DFT results

At the DFT (PBEsol) level, GaAl3P3Sb (space group Pmm2, No. 25) shows a Hill-averaged shear modulus GH of 40.92 GPa, an isotropic Young's modulus in the Voigt–Reuss–Hill (VRH) scheme of 104.1 GPa, a Poisson's ratio (Hill) of 0.272, a theoretical Vickers hardness (Hv, empirical model) of 6.180 GPa and a longitudinal sound velocity vl (polycrystalline) of 6.197 km/s. According to GW (G₀W₀@PBE), La2CuPS5 (space group Ima2, No. 46) has a theoretical smallest direct gap of 2.723 eV.